DFT results

* ordered CdS0.25Se0.25Te0.5 in Cmmm, no. 65: PET-OMAD-S (machine-learned potential) G$_{H}$ 26.01 GPa, isotropic Young's modulus in the Voigt–Reuss–Hill (VRH) scheme 68.58 GPa, Poisson's ratio (Voigt–Reuss–Hill average) 0.318, speed of sound (longitudinal, polycrystalline) 3.733 km s⁻¹, transverse wave speed c$_{T}$ in a polycrystalline solid 1.927 km s⁻¹, θ$_{D}$ from elastic constants 222.1 K
* Dy3Zn3Si2Ge in P-62m: HISS calculated bandgap 0.00 eV
* MoPd$_{4}$ intermetallic in I4/m, No. 87: LDA (VWN) electronic density of states near the Fermi level (within about 0.2 eV) 0.838 states/eV per atom
* BeZn3S3Se in P3m1: r2SCAN calculated direct gap E$_{g}$,dir 3.083 eV